First-principles data

formula, symmetry, system, theory, energy relative to the unstrained cell [meV/atom], "mean in-plane stress, positive in tension [GPa]"
NaC, I4_1/acd, "+2.25% biaxial strain in the (001) plane, other dimensions held", GGA-PBE, 3.867, 1.516